Within BLYP, Sn substituting for Co in PtCoO2 (R-3m) (1 in 7) is found to have a density of states within about 0.4 eV of the Fermi level of 0.371 states/eV per atom.